Calculated properties

Sc5RhPd4 in P4/mmm, -2% biaxial strain in the (100) plane | MACE-MPA-0 (machine-learned potential) | energy relative to the unstrained cell 5.649 meV/atom | mean in-plane stress, positive in tension -2.487 GPa